Within r2SCAN+rVV10, ThCuCsTe3 (Cmcm, #63) is found to have a density of 6.25 g/cc, an energy above the lowest-energy combination of other phases of -42 meV atom⁻¹ and a cohesion energy of 4.32 eV atom⁻¹.

When ZrSiSe (P4/nmm) is measured, the density is 5.98 g/cm³ (tetragonal, X-ray density). zirconium silicon selenide (P4/nmm, #129) was studied in GGA-PBEsol, where its density equals 6.10 g/cc and its electronic DOS g(EF) equals 0.13 per eV per atom.

CdLi2GeS4 (I-4, #82) was studied in r²SCAN, where its density equals 3.16 g/cc, its energy above the lowest-energy combination of other phases equals 10 meV atom⁻¹ and its cohesion energy equals 3.48 eV atom⁻¹.

Au3Pd8IrSb12 (P-31m, #162) was studied in r²SCAN, where its density equals 10.06 g/cc, its energy above the lowest-energy combination of other phases equals 59 meV atom⁻¹, its cohesion energy equals 3.67 eV atom⁻¹ and its electronic DOS g(EF) equals 0.45 per eV per atom.

Th5Y (P-3m1, #164) was studied in DFT-LDA, where its density equals 11.68 g/cc, its energy above the lowest-energy combination of other phases equals 10 meV atom⁻¹ and its electronic DOS g(EF) equals 1.17 per eV per atom.

Within r²SCAN, Fe5Te4 (P4mm, #99) is found to have a density of 6.38 g/cc, an energy above the lowest-energy combination of other phases of 31 meV atom⁻¹, a cohesion energy of 3.69 eV atom⁻¹ and an electronic DOS g(EF) of 0.39 per eV per atom.

Sn2AuZr6 (P-62m, #189) was studied in GGA-PBEsol, where its density equals 8.33 g/cc, its energy above the lowest-energy combination of other phases equals 39 meV atom⁻¹ and its electronic DOS g(EF) equals 0.83 per eV per atom.

Within r2SCAN+rVV10, Cs2AgVTe4 (Fddd) is found to have a density of 5.03 g/cc, an energy above the lowest-energy combination of other phases of 34 meV atom⁻¹ and a cohesion energy of 3.20 eV atom⁻¹.

Zr6ThLa6SrN14 (R-3, #148) was studied in r²SCAN, where its density equals 7.47 g/cc, its energy above the lowest-energy combination of other phases equals 63 meV atom⁻¹, its cohesion energy equals 6.40 eV atom⁻¹ and its electronic DOS g(EF) equals 0.27 per eV per atom.

CaZrS3 (R-3) was studied in r2SCAN+rVV10, where its density equals 3.19 g/cc, its energy above the lowest-energy combination of other phases equals 34 meV atom⁻¹ and its cohesion energy equals 5.51 eV atom⁻¹.

Sm2Nd4O9 (C2/m, #12) was studied in r²SCAN, where its density equals 7.27 g/cc and its energy above the lowest-energy combination of other phases equals 5 meV atom⁻¹.

Within r2SCAN+rVV10, Mo2W2CrO15 (P-1, #2) is found to have a density of 5.38 g/cc, an energy above the lowest-energy combination of other phases of 25 meV atom⁻¹ and a cohesion energy of 5.85 eV atom⁻¹.

Tc3Mo2WRbCsSb3Se3 (P2_1/m, #11) was studied in r2SCAN+rVV10, where its density equals 6.74 g/cc, its energy above the lowest-energy combination of other phases equals 73 meV atom⁻¹ and its cohesion energy equals 4.64 eV atom⁻¹.

Within r2SCAN+U, Ti2Cr2O7 (P-1, #2) is found to have a density of 4.59 g/cc and an energy above the lowest-energy combination of other phases of 17 meV atom⁻¹.

Within r2SCAN+rVV10, KV2Mo2O8(AsO4) (P1) is found to have a density of 3.77 g/cc, an energy above the lowest-energy combination of other phases of 68 meV atom⁻¹ and a cohesion energy of 5.51 eV atom⁻¹.

Within r2SCAN+U+rVV10, lithium dimolybdate (P-1, #2) is found to have a density of 3.98 g/cc and an energy above the lowest-energy combination of other phases of -2 meV atom⁻¹.

Within r2SCAN+rVV10, CdP2O4F4 (P2/c, #13) is found to have a density of 3.52 g/cc and a cohesion energy of 4.63 eV atom⁻¹.

Within r²SCAN, Ni4CuCa3Sr3O15 (P1, #1) is found to have a density of 4.96 g/cc, an energy above the lowest-energy combination of other phases of 28 meV atom⁻¹ and a cohesion energy of 4.98 eV atom⁻¹.

GaHg2NaTe4 (I-42m, #121) was studied in r2SCAN+rVV10, where its density equals 6.10 g/cc, its energy above the lowest-energy combination of other phases equals 30 meV atom⁻¹ and its cohesion energy equals 2.35 eV atom⁻¹.

MgMo2O7 (P21/c) was studied in r²SCAN, where its density equals 3.44 g/cc, its energy above the lowest-energy combination of other phases equals 6 meV atom⁻¹ and its cohesion energy equals 5.60 eV atom⁻¹.

SnGa3ZnNi3 (R-3m, #166) was studied in r²SCAN, where its density equals 7.92 g/cc, its energy above the lowest-energy combination of other phases equals 50 meV atom⁻¹, its cohesion energy equals 3.69 eV atom⁻¹ and its electronic DOS g(EF) equals 0.36 per eV per atom.

AlB (Cmcm, #63) was studied in r²SCAN, where its density equals 3.17 g/cc, its energy above the lowest-energy combination of other phases equals 189 meV atom⁻¹, its cohesion energy equals 4.75 eV atom⁻¹ and its electronic DOS g(EF) equals 0.28 per eV per atom.

Within r2SCAN+rVV10, Pt7AuSb16 (P-1) is found to have a density of 10.58 g/cc, an energy above the lowest-energy combination of other phases of 5 meV atom⁻¹, a cohesion energy of 4.27 eV atom⁻¹ and an electronic DOS g(EF) of 0.18 per eV per atom.

Ta5W17GeBi (I4mm, #107) was studied in r²SCAN, where its density equals 17.43 g/cc, its energy above the lowest-energy combination of other phases equals 83 meV atom⁻¹, its cohesion energy equals 7.58 eV atom⁻¹ and its electronic DOS g(EF) equals 0.38 per eV per atom.